Simulation summary

a free-standing (110) film of 5 cation layers cut from rutile (P42/mnm) SnO2, bare by LDA on r2SCAN+rVV10 geometries (remark: not checked against measurements) → E_surf (mean of both faces) 1.38 J m⁻², energy above the bulk P42/mnm rutile phase 370.5 meV per cation, magnitude of the vacuum potential step across the slab 0.00 eV
dissociative electron capture by gaseous SnOCl to give SnO + Cl⁻ by CCSD(T)//ωB97X-D3(BJ) (remark: not checked against measurements) → thermochemical threshold at 0 K -1.86 eV
TS1 for Si–N bond cleavage in SiH(OH)2–NHSiH3 (silicon nitride cluster model) by HF2⁻ in water, 3 further explicit waters, etchant at 1 mol/L, associative path; at this point: Si-F forms by B3LYP-D4/C-PCM → d(Si–N) for the bond to the leaving group 1.738 Å, absolute value of the imaginary frequency 78 cm^-1, incipient Si–F bond length 2.328 Å, ∠(forming bond, bond to LG) 79 degrees
amorphous SiO2 with 4.1 OH per nm², hexanethiol adsorbed, 1.45 nm² cell, gas at 10 Pa by transition-state theory on r2SCAN+rVV10 (remark: not checked against measurements; one patch of a glass that a learned potential made; the slab has a lower form) → log10 of the equilibrium fractional coverage by the intact molecule at 250 °C, ignoring reactions -4.7
gaseous FeCp(SiH3)(CO)2, name: dicarbonyl(cyclopentadienyl)(silyl)iron by ωB97M-V//ωB97X-D3(BJ) → Fe 3d character of the vertically ionized orbital 76 %, C 2p character of the vertically ionized orbital 13 %, O 2p character of the vertically ionized orbital 8 %, hole-orbital RMS radius (vertical ionisation) 1.3 Å
anatase TiO2, V_Ti, charge -1, spin 1/2, about Cs symmetry, nucleus: O with 1 O at 1.31 Å and 1 Ti at 2.04 Å, part of the defect and with the most spin by HSE06 hybrid DFT (remark: this charge is never the stable one; the state is in doubt) → principal component of A(¹⁷O) with the smallest absolute value 51.9 MHz, intermediate-magnitude principal value of the ¹⁷O hyperfine tensor 60.7 MHz, ¹⁷O principal hyperfine coupling constant (largest in magnitude) -242 MHz, core-polarization contribution to the ¹⁷O isotropic hyperfine coupling constant 84.3 MHz
orthorhombic Ta3N5 [Cmcm] by RPBE//rev-vdW-DF2 (remark: not checked against measurements) → ΔHf(298 K) from Ta(s) and N2(g, 1 bar), harmonic approximation -0.880 eV per atom
ZnTe, Si_i by r2SCAN+rVV10 → Bader charge on Si for defect charge state q = +2 0.40 e, Bader charge on Si for defect charge state q = 0 0.11 e, Bader charge on Si for defect charge state q = -1 -0.05 e, Bader charge on Si for defect charge state q = -2 -0.06 e